Calculated properties

HfZrN (#156) was studied in PET-OMat-S (machine-learned potential) (remark: without LO-TO splitting), where its highest-frequency Γ mode without LO–TO splitting equals 478 cm⁻¹.
Within MACE-MPA-0 (machine-learned potential), Ba$_2$Sr$_3$Ca$_4$ (#12) (remark: without LO-TO splitting) is found to have a highest-frequency Γ mode without LO–TO splitting of 122 cm⁻¹.
Within PBEsol, LaRhNiSnAs (P4/nmm) (remark: without LO-TO splitting) is found to have a highest-frequency Γ mode without LO–TO splitting of 246 cm⁻¹.
Y$_2$RhSi$_2$ (#127) was studied in PBEsol (remark: without LO-TO splitting), where its highest-frequency Γ mode without LO–TO splitting equals 392 cm⁻¹.
Within MACE-MPA-0 (machine-learned potential), CoGa$_2$ (#70) (remark: without LO-TO splitting) is found to have a highest-frequency Γ mode without LO–TO splitting of 275 cm⁻¹.
Co$_3$GaAl$_2$ (#123) was studied in MACE-MPA-0 (machine-learned potential) (remark: without LO-TO splitting), where its highest-frequency Γ mode without LO–TO splitting equals 359 cm⁻¹.
Ti$_2$Pt$_3$ (#63) was studied in PET-MAD-S 1.6 (machine-learned potential) (remark: without LO-TO splitting), where its highest-frequency Γ mode without LO–TO splitting equals 277 cm⁻¹.
Within PBEsol, W$_2$Co$_3$Pt$_4$ (#12) (remark: without LO-TO splitting) is found to have a highest-frequency Γ mode without LO–TO splitting of 241 cm⁻¹.
ScZnIn (#189) was studied in SevenNet-l3i5 (machine-learned potential) (remark: without LO-TO splitting), where its highest-frequency Γ mode without LO–TO splitting equals 174 cm⁻¹.
Within MACE-MPA-0 (machine-learned potential), Co3AuSn2 (P-3m1) (remark: without LO-TO splitting) is found to have a highest-frequency Γ mode without LO–TO splitting of 195 cm⁻¹.
Al3B5N5P3 (Cm) was studied in rVV10 (remark: without LO-TO splitting), where its highest-frequency Γ mode without LO–TO splitting equals 1286 cm⁻¹.
Within PET-MAD-S 1.6 (machine-learned potential), Hf$_2$GeN (#194) (remark: without LO-TO splitting) is found to have a highest-frequency Γ mode without LO–TO splitting of 500 cm⁻¹.